Calculated properties

We ran r2SCAN+rVV10 on YBiIrO5 in P21/c and found that its ρ is 9.06 g/cm³ and its atomisation energy per atom is 5.47 eV per atom.

We ran DFT-PBEsol on Mg3NiPd12B2 in R3m, #160 and found that its ρ is 9.40 g/cm³, its energy relative to competing phases is 34 meV atom⁻¹ and its DOS at E_F is 0.45 per eV per atom.